First-principles data

According to r2SCAN+rVV10, wurtzite ZnO with Na on 4.17% of the cation sites and compensating vacancies on 2.08% of the O sites (stress-free, one quasi-random Zn46Na2O47 cell, uniform polarization reversal through the layered hexagonal structure) (remark: not checked against measurements) has a polarization switching barrier of 82.3 meV per formula unit, an energy difference between the reversed and initial states at fixed dopant positions of 1.2 meV per formula unit and a half of the polarisation reversal 2P_s along the c-axis of 81.2 μC/cm².
At the GGA-PBEsol level, cation-deficient wurtzite Al0.75Sc0.25N with 2.08% of cation sites vacant to compensate Si on 6.25% of cation sites ((0001) film under -1% biaxial strain, one quasirandom Al32Sc12Si3N48 supercell, lowest of the unconstrained polarization-reversal paths found, 48 f.u. reversed) (remark: not checked against measurements) shows a polarization switching barrier of 70.7 meV per formula unit.